With r2SCAN+rVV10, we obtain for an isolated slab with 5 metal-atom layers built from bulk Fm-3m HfO$_{2}$ in the (111) orientation (at +3% biaxial strain, bare, held to its symmetry) (remark: not checked against measurements; keeps its phase only while its symmetry is held; the k-mesh can miss a band edge) an electron affinity from the bulk CBM, averaged over both surfaces of 2.69 eV.
With one-shot HSE06 on r2SCAN+rVV10 orbitals and geometries, we obtain for a slab model of the tetragonal ZrO$_{2}$ (001) surface (P42/nmc, free-standing, 8 cation layers) (indices based on a 3.6 × 3.6 × 5.2 Å unit cell, bare surfaces) (remark: not checked against measurements; the k-mesh can miss a band edge) an electron affinity from the bulk CBM, averaged over both surfaces of 3.07 eV.
With HSE06 on r2SCAN+rVV10 geometries, we obtain for a free-standing (001) film of 6 cation layers cut from α-PbO2-type (Pbcn) TiO2 (indexed on a 4.5 × 5.5 × 4.9 Å cell, bare) (remark: not checked against measurements; the k-mesh can miss a band edge) an electron affinity from the bulk CBM, averaged over both surfaces of 3.94 eV.
Calculations on a slab model of the tetragonal Hf$_{0.5}$Zr$_{0.5}$O$_{2}$ (100) surface (P42/nmc, free-standing, 8 cation layers) (3.6 × 3.6 × 5.2 Å cell setting, Hf/Zr ordered in alternate layers, 1 O removed per 37 Å² of each surface and 2 F added per atom removed) with HSE06 on r2SCAN+rVV10 geometries (remark: not checked against measurements; it may have no barrier to the lower form; only metastable; the k-mesh can miss a band edge) yield an electron affinity from the bulk CBM, averaged over both surfaces of 3.20 eV.
Calculations on C2/m β-Ga$_{2}$O$_{3}$ as a free-standing (001) film of 4 cation layers (indices based on a 12.2 × 3.0 × 5.8 Å unit cell, bare surfaces) with one-shot HSE06 on r2SCAN+rVV10 orbitals and geometries (remark: not checked against measurements; it may have no barrier to the lower form; only metastable; the k-mesh can miss a band edge) yield a depth of the bulk conduction band minimum below the higher of the two surface vacuum levels of 6.21 eV and a depth of the bulk conduction band minimum below vacuum on the lower-vacuum-level side of 4.79 eV.